Simulation summary

* monoclinic zirconium dioxide, pair made of a germanium substitutional on zirconium and a magnesium substitutional on zirconium (Ge_{Zr}–Mg_{Zr}), charge -1, spin 1/2, about C1 symmetry, nucleus: Zr with 7 O at 2.09 to 2.21 Å, 3.12 Å from the atom with the most spin: PBEsol on HSE06 geometries (remark: this charge is never the stable one; the isotropic part is numerically unsure by about 3 MHz; the isotropic part lacks core polarization) ⁹¹Zr isotropic hyperfine coupling constant 5.60 MHz
* HfZrO4 (space group Pc), Al on Hf's site next to F on O's site, polar orthorhombic phase, Hf and Zr in alternate (001) planes, charge -1, spin 1/2, on the O site with 2 Hf and 1 Zr at a mean 2.11 Å, about C1 symmetry, nucleus: Zr with 6 O at 2.05 to 2.25 Å and 1 F at 2.56 Å, with the most spin: r²SCAN on HSE06 geometries (remark: hardly checked against measurements for such a metal; much of the isotropic part may be the PAW potential's error; the isotropic part is numerically unsure by about 3 MHz; the orbital term is left out, and may be large; the isotropic part lacks core polarization; in a test radical the isotropic part was over 25% off the all-electron value) ⁹¹Zr isotropic hyperfine coupling constant 35.9 MHz